Simulation summary

| crystal | system | method | remark | Ea(molecular desorption, 250 °C) in the Arrhenius rate law [eV] | log10 of the molecular desorption rate constant in s⁻¹ at 150 °C | log10 of the molecular desorption rate constant in s⁻¹ at 250 °C | log10 of the molecular desorption rate constant in s⁻¹ at 350 °C |
|---|---|---|---|---|---|---|---|
| methyl-terminated amorphous SiO2 with residual OH (2.8 Si-CH3 and 1.4 OH per nm²), a model of SiOCH | bis(ethylcyclopentadienyl)ruthenium adsorbed on a full inhibitor layer of hexamethyldisilazane (bound by SiMe3(NHSiMe3) + H* → SiC3H9* + SiC3H11N; 0.7 per nm²), slab cell with a surface area of 1.45 nm² | transition-state theory on ωB97M-V//r²SCAN+rVV10 | not checked against measurements; one patch of a glass that a learned potential made; the slab may have a lower form; with estimated vibrations | 0.72 | 9.6 | 11.3 | 12.4 |